Calculated properties

Zr3NiIn2 (P-3m1)
functional: LDA
volume: 19.3 Å³ per atom